Ir(CH2CHCH2)3* → Ir(CH2CHCH2)2* + CH2CHCH2* on CO/Ir(111) (CO precoverage = 5.6 nm⁻²), 1.61 nm² cell by rev-vdW-DF2 (remark: this method missed its lab check on clean surfaces' barriers; the barrier may be too high, as the path starts above the reactants' lowest state; any barrier to entering the layer is left out; no saddle was found on the path) => energy of the proposed path's top relative to the gas-phase reactant -0.62 eV
MoOCl4* dissociation to MoCl4* + O* on B/Mo(321) with 16.2 B atoms/nm², 1.11 nm² cell by optB88-vdW//rev-vdW-DF2 (remark: the same calculation in rev-vdW-DF2 missed its lab check on clean surfaces' barriers; the search may have missed a lower arrangement of the layer; the barrier may be far too high, as the top wasn't joined to the reactant; no saddle, as the path falls straight to the products) => energy of the proposed path's top relative to the gas-phase reactant -3.27 eV